First-principles data

Ca1 Pt1 Zn1 [Cmcm, no. 63]
functional: DFT (r2SCAN)
mean Bader effective charge QB of Ca: 1.37 e
mean Bader effective charge QB of Pt: -1.51 e
mean Bader effective charge QB of Zn: 0.14 e

F6 Hg3 Se2 Zr1 [P3̄m1, no. 164]
functional: DFT (r2SCAN)
mean Bader effective charge QB of Hg: 0.69 e
mean Bader effective charge QB of Zr: 2.87 e
mean Bader effective charge QB of Se: -0.16 e
mean Bader effective charge QB of F: -0.77 e

Au2 Ni1 Pd3 [Cmmm, no. 65]
functional: DFT (r2SCAN)
mean Bader effective charge QB of Ni: 0.40 e
mean Bader effective charge QB of Pd: -0.05 e
mean Bader effective charge QB of Au: -0.13 e

Ge1 Pd3 [Cmcm, no. 63]
functional: DFT (r2SCAN)
mean Bader effective charge QB of Pd: -0.19 e
mean Bader effective charge QB of Ge: 0.56 e

Li2 Sr3 [P4₂/mnm, no. 136]
functional: DFT (r2SCAN)
mean Bader effective charge QB of Sr: 0.65 e

In8 La2 Ni1 [P4/mmm, no. 123]
functional: DFT (r2SCAN)
mean Bader effective charge QB of La: 1.22 e
mean Bader effective charge QB of Ni: -0.50 e
mean Bader effective charge QB of In: -0.24 e

Ge1 In4 La5 [P4/mmm, no. 123]
functional: DFT (r2SCAN)
mean Bader effective charge QB of La: 1.21 e
mean Bader effective charge QB of In: -1.13 e
mean Bader effective charge QB of Ge: -1.50 e

Fe3 Si1 [Pm3̄n, no. 223]
functional: DFT (r2SCAN)
mean Bader effective charge QB of Fe: 0.14 e
mean Bader effective charge QB of Si: -0.42 e

C3 Ca3 Cl2 [Cmcm, no. 63]
functional: DFT (r2SCAN)
mean Bader effective charge QB of Ca: 1.51 e
mean Bader effective charge QB of C: -0.95 e
mean Bader effective charge QB of Cl: -0.84 e

Ir1 Pt3 Rh4 [C2/m, no. 12]
functional: DFT (r2SCAN)
mean Bader effective charge QB of Rh: 0.17 e
mean Bader effective charge QB of Ir: -0.01 e
mean Bader effective charge QB of Pt: -0.22 e

C2 Sc2 W1 [C2/c, no. 15]
functional: DFT (r2SCAN)
mean Bader effective charge QB of Sc: 1.58 e
mean Bader effective charge QB of W: 0.68 e
mean Bader effective charge QB of C: -1.92 e

Br2 Cs4 O1 [I4/mmm, no. 139]
functional: r2SCAN+rVV10
mean Bader effective charge QB of Cs: 0.79 e
mean Bader effective charge QB of O: -1.48 e
mean Bader effective charge QB of Br: -0.85 e